First-principles data

With r2SCAN, we obtain for an ordered alloy formed by replacing 1 out of every 16 Ge atoms with Al in Ge (Fd3̄m) (neutral Ge₁₅Al supercell, space group F4̄3m, (111)[112̄] shear, all other stress components relaxed) a Ge–Ge distance for the most elongated Ge–Ge neighbor pair under 0% shear strain of 2.454 Å, a Ge–Ge distance for the most elongated Ge–Ge neighbor pair under 1.4% shear strain of 2.457 Å, a Ge–Ge distance for the most elongated Ge–Ge neighbor pair under 3.5% shear strain of 2.461 Å, a Ge–Ge distance for the most elongated Ge–Ge neighbor pair under 7% shear strain of 2.470 Å, a Ge–Ge distance for the most elongated Ge–Ge neighbor pair under 10.5% shear strain of 2.481 Å and a Ge–Ge distance for the most elongated Ge–Ge neighbor pair under 14% shear strain of 2.492 Å.